First-principles data

Compound, Symmetry, Method, Remark, Result
TaCaGe, P4/nmm, HSE06 hybrid DFT, -, density of states within about 0.2 eV of the Fermi energy 0.388 states/eV per atom
Zn3AuIr2, Cmmm, HSE06 hybrid DFT, -, theoretical band-gap energy 0.0 eV
PbMg2SiP4, I-4, MACE-MPA-0 (machine-learned potential), -, G_Hill 19.81 GPa; Young's modulus E in the Hill approximation 53.80 GPa; elastic constant C11 83.67 GPa; elastic constant C12 54.53 GPa; elastic constant C13 53.49 GPa; elastic constant C33 78.80 GPa
RbIrF6, R-3m, PET-OMat-S (machine-learned potential), without LO-TO splitting, highest-frequency Γ mode without LO–TO splitting 628 cm⁻¹
Cd2Zn2SeTe3, Amm2, r2SCAN meta-GGA, -, atomic volume 30 Å3/atom
AuGeSb, P2_13, DFT (PBEsol), -, G_Hill 29.64 GPa; Young's modulus E in the Hill approximation 80.30 GPa; elastic constant C11 164.4 GPa; elastic constant C12 55.84 GPa; elastic constant C44 19.30 GPa; Hill-averaged Poisson ratio 0.354
Y4TiAl5, P4/mmm, PBEsol+SOC, -, net magnetization 0.1 Bohr magnetons per atom
Li2TaNbO6, P1, DFT-LDA, doubtful, hole conductivity effective mass (directional harmonic mean) 1.607 m_e